Computed values

Formula	Space group	Method	Mass density [g/cm³]	Signed distance to the hull of all other phases (positive above) [meV/atom]	Cohesive energy per atom [eV per atom]
Cs2NaCuH6	I4/mmm	r²SCAN	3.11	100	2.12